Computed values

| Formula | Symmetry | Case | Theory | Result |
|---|---|---|---|---|
| NaO3At | No. 161 | - | GGA-PBEsol | bulk modulus B 56 GPa |
| Te4As3PI4 | No. 156 | +2.4% uniaxial strain parallel to [1-100] | PET-OMat-S+D3(BJ) (machine-learned potential) | average volume per atom 31.5 Å^3/atom |
| tin bismuth sulfide SnBi4S7 | No. 164 | +1.2% uniaxial strain parallel to [11-20] | rVV10 | energy relative to the unstrained structure 0.800 meV atom⁻¹; longitudinal stress in uniaxial tension (+) or compression (−) 0.800 GPa |
| VAl intermetallic | No. 65 | - | r²SCAN | average volume per atom 14.0 Å^3/atom |